DFT results

According to r2SCAN+rVV10, monoclinic In4Al2Ga2S3Se5 (No. 6) has a cell volume per atom of 26.0 Å^3/atom.

At the GGA-PBE level, a slab cut parallel to the (10-10) plane of MoC (thickness t ≈ 10 Å) shows a WF of 4.44 eV.

At the revPBE level, orthorhombic SnGeSi14 (No. 38) (remark: doubtful: it includes the strain energy of another functional's geometry) shows a GeSi7–SnSi7 mixing energy (Pmm2 endmembers as reference) of 3.047 meV atom⁻¹.

According to DFT-LDA, the point defect P(S) in 1T-TaS2 (1-in-18 replacement) (remark: doubtful: it includes the strain energy of another functional's geometry) has a substitutional energy of 1.51 eV.

According to PET-OMat-S (machine-learned potential), cubic Cd4Te3Se (No. 221) has a cell volume per atom of 27.6 Å^3/atom.

According to r²SCAN, the (110) surface of YCu (Pm-3m) (7.3 Å film) (remark: doubtful: it includes the strain energy of another functional's geometry) has a surface energy γ of 1.20 J/m².

At the DFT-LDA level, Al5GaN6 (P31m) shows a hole conductivity effective mass (directional harmonic mean) of 0.694 m_e.

At the DFT-LDA level, tetragonal FePt2Hg (No. 123) shows a magnetic moment of 0.90 μB per atom.

According to PBE+D3(BJ), the point defect As(S) (site 1 of 2) in monoclinic Pt4S2Se5Te (No. 8) (25% As substitution) (remark: doubtful: the average over energy may be far from the value at the Fermi level itself, and can even change the other way) has a N(E) within ~0.4 eV of E_F of 0.258 states/eV per atom.

At the r²SCAN level, trigonal InGaP2 (No. 156) shows a formation energy of -0.40 eV per atom.

Experiment gives bulk BeTe (F-43m) a band gap of 2.8 eV. At the LAK level, the cubic BeTe(110) surface (No. 216) (7.9 Å thin film) shows a calculated band gap E_g of 2.35 eV.

At the MS2 level, trigonal GaAl2P3 (No. 156) (remark: doubtful: it includes the strain energy of another functional's geometry) shows a formation energy of -0.65 eV per atom.

At the HSE06@PBE level, the tetragonal GaAlSb2(100) surface (No. 115) (19.6 Å thin film) shows an ionization energy of 4.93 eV.

At the PBEsol+D3(BJ) level, the tetragonal CsK(101) surface (No. 123) (11.7 Å thin film) shows a surface energy γ of 0.14 J/m².

At the r2SCAN+rVV10 level, a sheet of BN (P-6m2) (4 layers) shows a cleavage energy of 0.42 J/m².

At the r²SCAN level, the cubic CoCuAl(110) surface (No. 216) (9.8 Å thin film) (remark: doubtful: the cells may differ in a second way, such as a distortion that only some of them made, so their differences needn't come from the stated change) shows a magnetic moment of 0.58 μB per atom.